Compound & Symmetry & System & Method & Remark & Result \\
\hline
Sc3Pd2Au & P4/mmm & - & DFT (r2SCAN) & - & D(E) averaged from about 0.2 eV below to about 0.2 eV above E$_{F}$ 0.650 states/eV per atom \\
2H-niobium diselenide & - & - & vdW-DF-cx & without LO-TO splitting & highest Γ-point phonon frequency 295 cm-1 \\
cubic Ru1 W3 & Pm$\bar{3}$n & - & DFT (PBEsol) & - & D(E) averaged from about 0.2 eV below to about 0.2 eV above E$_{F}$ 1.039 states/eV per atom; G$_{Hill}$ 139.8 GPa; modulus of elasticity (Hill average) 367.1 GPa; elastic constant C$_{11}$ 624.9 GPa; elastic constant C$_{12}$ 178.1 GPa; elastic constant C$_{44}$ 101.2 GPa \\
tetragonal Bi1 Br1 Ca4 S1 Te1 & I$\bar{4}$m2 & - & BEEF-vdW & - & formation energy per atom -1.62 eV atom⁻¹ \\
tetragonal Ga1 Hg1 In1 Te4 & I$\bar{4}$ & - & hybrid DFT (HSE06) & - & formation energy per atom -0.41 eV atom⁻¹ \\
cubic antiperovskite Sr$_{3}$PbO & - & +2% biaxial strain in the (110) plane, other dimensions held & HISS+SOC & doubtful: the gap is so narrow that the bands may be crossed or inverted & computed minimum direct energy gap 0.042 eV \\
monoclinic Te4 V2 Zn1 & C2/m & - & MACE-MPA-0 (machine-learned potential) & - & lowest zone-centre optic mode frequency (negative when imaginary) 34.78 cm-1 \\
Cu2InSb2 & P-3m1 & - & OFR2 & - & D(E) averaged from about 0.2 eV below to about 0.2 eV above E$_{F}$ 0.380 states/eV per atom \\
orthorhombic Cd1 Cu1 La2 & Amm2 & - & DFT (LDA) & - & formation energy per atom -0.12 eV atom⁻¹ \\
orthorhombic Al3 Rh1 Ru3 Ti1 & Amm2 & - & MACE-MPA-0 (machine-learned potential) & - & G$_{Hill}$ 124.2 GPa; modulus of elasticity (Hill average) 311.7 GPa; Poisson's ratio (Voigt–Reuss–Hill average) 0.254; longitudinal acoustic velocity (polycrystalline average) 6.864 km/s; transverse elastic wave velocity in the polycrystal 3.940 km/s; Debye temperature from elastic constants 542.3 K \\
MgYIr2Ga2 & P-3m1 & +2% biaxial strain in the (0001) plane & DFT (r2SCAN) & - & length of lattice vector a 4.402 Å; length of lattice vector c 6.410 Å; theoretical density 9.832 g/cc; mean nearest-neighbour (NN) spacing 2.688 Å; shortest Ir–neighbor distance in the first coordination shell 2.549 Å; longest Ir–X distance (X = first-shell neighbor) 2.807 Å \\
Ti2MoCu & Fm-3m & - & DFT (r2SCAN) & - & cell volume per atom 14.9 Å³/atom \\
orthorhombic C3 Ge1 Nb3 Sn1 & Pmm2 & +1% biaxial strain in the (001) plane & r2SCAN+rVV10 & - & D(E) averaged from about 0.2 eV below to about 0.2 eV above E$_{F}$ 0.465 states/eV per atom; strain energy per atom 1.270 meV atom⁻¹; half-trace of the in-plane stress tensor (compression negative) 1.227 GPa \\
rhombohedral Mg1 Pd1 Sr1 Zn1 & R3m & - & AM05 & - & D(E) averaged from about 0.2 eV below to about 0.2 eV above E$_{F}$ 0.525 states/eV per atom; average Fermi velocity 6.237 10⁵ m/s \\
orthorhombic Nb5 Ta1 & Cmmm & - & DFT (PBEsol) & - & D(E) averaged from about 0.2 eV below to about 0.2 eV above E$_{F}$ 1.438 states/eV per atom; G$_{Hill}$ 38.45 GPa; modulus of elasticity (Hill average) 108.0 GPa; Poisson's ratio (Voigt–Reuss–Hill average) 0.404; longitudinal acoustic velocity (polycrystalline average) 4.840 km/s; transverse elastic wave velocity in the polycrystal 1.943 km/s \\
YNi4Cu & F-43m & - & TM & - & formation energy per atom -0.22 eV atom⁻¹ \\
FeNi3Al4 & P4/mmm & +1.2% biaxial strain in the (100) plane & EAM (force field) & - & strain energy per atom 0.609 meV atom⁻¹; half-trace of the in-plane stress tensor (compression negative) 0.588 GPa \\
SrCu2Sn2 & C2/m & - & DFT (r2SCAN) & - & shortest Sr–neighbor distance in the first coordination shell 3.186 Å; longest Sr–X distance (X = first-shell neighbor) 3.876 Å \\
tetragonal Mn1 Ni2 Pt1 & P4/mmm & - & DFT (r2SCAN) & - & formation energy per atom -0.36 eV atom⁻¹ \\
In2Al2As3Sb & Cm & - & SevenNet-l3i5 (machine-learned potential) & without LO-TO splitting & highest Γ-point phonon frequency 323 cm-1 \\
monoclinic Al1 Bi3 Ga4 P2 & Cm & - & DFT (r2SCAN) & - & formation energy per atom -0.17 eV atom⁻¹ \\
tetragonal iron disilicide & - & - & PET-OMat-S (machine-learned potential) & - & lowest zone-centre optic mode frequency (negative when imaginary) 214.2 cm-1 \\
FeSi & Pm-3m & +3% biaxial strain in the (001) plane & DFT (r2SCAN) & - & D(E) averaged from about 0.2 eV below to about 0.2 eV above E$_{F}$ 0.305 states/eV per atom; strain energy per atom 30.70 meV atom⁻¹; half-trace of the in-plane stress tensor (compression negative) 15.36 GPa \\
orthorhombic B3 V2 & Cmcm & +1% biaxial strain in the (001) plane & DFT (r2SCAN) & without LO-TO splitting & highest Γ-point phonon frequency 926 cm-1 \\
hexagonal Al1 B4 Mo1 & P6/mmm & -2.4% uniaxial strain along [1-100], other dimensions held & DFT (PBEsol) & without LO-TO splitting & highest Γ-point phonon frequency 961 cm-1 \\
CaCu2GaGe & I4mm & - & PET-OMat-S (machine-learned potential) & - & compression modulus 72 GPa \\
tetragonal Ag4 S1 Se1 & P4mm & - & DFT (LDA) & - & cell volume per atom 20.9 Å³/atom \\
AuLiIn2O4 & P-6m2 & at 4 GPa & DFT (r2SCAN) & - & length of lattice vector a 3.260 Å; length of lattice vector c 11.88 Å; theoretical density 7.557 g/cc; mean nearest-neighbour (NN) spacing 1.958 Å; average distance from the Li site to its 2 nearest neighbors 1.744 Å \\
BaTiN2 & P4/nmm & - & TPSS & doubtful & electron effective mass m* 0.26 mₑ \\
zinc-blende tin carbide & F$\bar{4}$3m & - & DFT (r2SCAN) & - & cell volume per atom 16.1 Å³/atom \\
tetragonal Cu4 Pd1 & I4/m & +2.25% uniaxial strain along [001], other dimensions held & HSE12s & - & computed band gap 0.00 eV \\
monoclinic N1 Ti1 W1 & C2/m & - & SevenNet-0 (machine-learned potential) & without LO-TO splitting & highest Γ-point phonon frequency 571 cm-1 \\